Simulation summary

germanium(IV) sulfide (P42/nmc) (under an applied pressure of 1 GPa) was studied in r2SCAN50, where its theoretical lowest direct band-gap energy E_dir equals 5.228 eV.